First-principles data

formula & space group & theory & remark & result \\
\hline
Ca$_5$Ir$_{19}$Si$_{12}$ & P$\bar{6}$2m, hexagonal & r2SCAN & - & mean net atomic charge of Ca from Bader analysis 1.42 e; mean net atomic charge of Ir from Bader analysis -1.27 e; mean net atomic charge of Si from Bader analysis 1.42 e \\
MgO$_4$W & Pbcn, orthorhombic & r2SCAN & - & second-order elastic constant C$_{11}$ 197 GPa; second-order elastic constant C$_{12}$ 83.2 GPa; second-order elastic constant C$_{13}$ 84.0 GPa; second-order elastic constant C$_{22}$ 196 GPa; second-order elastic constant C$_{23}$ 74.1 GPa; second-order elastic constant C$_{33}$ 250 GPa \\
TiGaAl4 & Cmc21 & r2SCAN & - & absolute value of the nuclear quadrupole coupling constant of gallium 13.7 MHz; max. NQR freq. (Ga) 7.60 MHz \\
Cl$_5$GaHf & C2/c, monoclinic & r2SCAN+rVV10 & - & m*$_{DOS}$ (electrons) 1.4 mₑ; N$_C$ (300 K) 3.9e+19 per cm³; spacing of the two lowest CBs 0.00 eV; hole effective mass m$_h$* 1.8 mₑ; hole density-of-states effective mass 4.5 mₑ; effective density of states in the valence band at 300 K 2.4e+20 per cm³ \\
Rb4Pu3HfSe8 & R-3m & r2SCAN+rVV10 & - & electron occupation of the 4p subshell per selenium atom 4.7; centre of gravity of the occupied Se 4p states with respect to the Fermi energy -3.56 eV \\
CoSbZn & Pnma, orthorhombic & r2SCAN & - & shortest Co–Zn bond length 2.49 Å; shortest Co–Sb bond length 2.56 Å \\
GeNbTa$_2$ & Cmcm, orthorhombic & r2SCAN & - & ΔE$_f$ -0.30 eV atom⁻¹ \\
LiTlNd2Mo4O16 & C2/c & r2SCAN shifted to the HSE06 gap & 4f levels left out & absorption threshold for vertical transitions at α = 1 μm⁻¹ 3.88 eV; calculated absorption edge offset above E$_g$ 0.07 eV; absorption threshold for vertical transitions at α = 10 μm⁻¹ 4.48 eV; absorption coefficient at 589 nm from direct transitions 0.00 per μm; ideal solar cell efficiency for a 0.5 μm thick absorber with direct absorption only 0.1 % \\